formula  symmetry  case  theory  remark  result
ordered W₀.₅Mo₀.₅O₃  P2₁/m, no. 11  biaxially strained by -0.5% in the (001) plane  GGA-PBEsol  -  E(ε) − E(0) 0.626 meV per atom; mean in-plane normal stress in the tension-positive convention -1.171 GPa
O₂PbSn  R3m, no. 160  ε_biax = +3% in the (0001) plane, all other strains zero  r²SCAN  -  E(ε) − E(0) 16.20 meV per atom; mean in-plane normal stress in the tension-positive convention 4.603 GPa
BLiO₂  I4̄2d, no. 122  under uniaxial strain of -1% in the [001] direction  GGA-PBEsol  -  E(ε) − E(0) 0.355 meV per atom; uniaxial stress σ (positive in tension) -1.337 GPa
C54 Si₂Ti  -  +3% axial strain along [001] at fixed cross-section  PET-OMAD-S (machine-learned potential)  -  E(ε) − E(0) 12.96 meV per atom; uniaxial stress σ (positive in tension) 9.645 GPa
AsBi₅Se₃Te₃  P3m1, no. 156  biaxially strained by +1% in the (0001) plane  SevenNet-0+D3(BJ) (machine-learned potential)  -  E(ε) − E(0) 0.937 meV per atom; mean in-plane normal stress in the tension-positive convention 0.504 GPa
Co₂PdPtSi₄  Pm, no. 6  under uniaxial strain of -3% in the [010] direction  MACE-MPA-0 (machine-learned potential)  -  E(ε) − E(0) 3.305 meV per atom; uniaxial stress σ (positive in tension) -2.626 GPa
ordered Hg₀.₈Zn₀.₂Se  R3m, no. 160  biaxially strained by +1% in the (0001) plane  BLYP  -  E(ε) − E(0) 1.762 meV per atom; mean in-plane normal stress in the tension-positive convention 0.891 GPa
CdPTe₃  C2/m, no. 12  under uniaxial strain of -1.5% in the [100] direction  PET-OMAD-S+D3(BJ) (machine-learned potential)  -  E(ε) − E(0) 1.132 meV per atom; uniaxial stress σ (positive in tension) -0.841 GPa
Al₄GaInN₆  P3m1, no. 156  ε_biax = +3% in the (101̄0) plane, all other strains zero  PET-OMAD-S (machine-learned potential)  -  E(ε) − E(0) 25.88 meV per atom; mean in-plane normal stress in the tension-positive convention 11.44 GPa
Si₅Sn  P3m1, no. 156  +3.6% shear deformation between [0001] and [112̄0]  GGA-PBEsol  -  E(ε) − E(0) 3.701 meV per atom; shear stress 1.531 GPa
ordered Sc₀.₆Ga₀.₄N  I4/mmm, no. 139  biaxially strained by -1.2% in the (001) plane  GGA-PBE  -  E(ε) − E(0) 3.568 meV per atom; mean in-plane normal stress in the tension-positive convention -4.516 GPa
CHfNTi  R3m, no. 160  under uniaxial strain of -0.5% in the [112̄0] direction  PET-MAD-S 1.6 (machine-learned potential)  -  E(ε) − E(0) 0.417 meV per atom; uniaxial stress σ (positive in tension) -2.239 GPa
CdHgPCl  Pmm2  +1.2% biaxial strain in the (010) plane  GGA-PBE  -  E(ε) − E(0) 1.040 meV per atom; mean in-plane normal stress in the tension-positive convention 0.610 GPa
BiGeSbTe₄  C2/m, no. 12  biaxially strained by -1.6% in the (001) plane  GGA-PBEsol  -  E(ε) − E(0) 3.741 meV per atom; mean in-plane normal stress in the tension-positive convention -1.015 GPa
Ag₅CuSn₂  Pmm2, no. 25  under uniaxial strain of -1.5% in the [100] direction  SevenNet-l3i5 (machine-learned potential)  -  E(ε) − E(0) 0.547 meV per atom; uniaxial stress σ (positive in tension) -0.644 GPa
Al3GaBi4  P-43m  +1% biaxial strain in the (001) plane, other dimensions held  GGA-PBE  -  E(ε) − E(0) 1.806 meV per atom; mean in-plane normal stress in the tension-positive convention 0.836 GPa
Al₂AsIn₄N₄P  Cm, no. 8  under uniaxial strain of +2% in the [010] direction  GGA-PBEsol  -  E(ε) − E(0) 2.524 meV per atom; uniaxial stress σ (positive in tension) 2.349 GPa
HfPt3Si4  Pm  +2.4% uniaxial strain along [100]  PET-MAD-S 1.6 (machine-learned potential)  -  E(ε) − E(0) 4.343 meV per atom; uniaxial stress σ (positive in tension) 3.505 GPa
Ca3AsSb  Pmm2  +2% biaxial strain in the (001) plane  GGA-PBE  -  E(ε) − E(0) 5.389 meV per atom; mean in-plane normal stress in the tension-positive convention 1.189 GPa
ScGaBi2O6  R3  -0.8% uniaxial strain along [11-20]  GGA-PBE  -  E(ε) − E(0) 0.346 meV per atom; uniaxial stress σ (positive in tension) -0.943 GPa
willemite-II N₄Si₃  I4̄3d, no. 220  biaxially strained by -2% in the (001) plane  GFN1-xTB (tight binding)  -  E(ε) − E(0) 7.839 meV per atom; mean in-plane normal stress in the tension-positive convention -6.029 GPa
InGaO3  R32  -2.4% biaxial strain in the (0001) plane  RPBE  -  E(ε) − E(0) 14.79 meV per atom; mean in-plane normal stress in the tension-positive convention -8.356 GPa
zincblende CGe  -  under uniaxial strain of +2.4% in the [111] direction  HSE06+D3(BJ)-ATM  doubtful: it includes the strain energy of another functional's geometry  E(ε) − E(0) 22.61 meV per atom
ordered Hf₀.₂₅Zr₀.₂₅Ti₀.₅O₂  C222, no. 21  under uniaxial strain of +1.2% in the [001] direction  GGA-PBEsol  -  E(ε) − E(0) 0.757 meV per atom; uniaxial stress σ (positive in tension) 1.674 GPa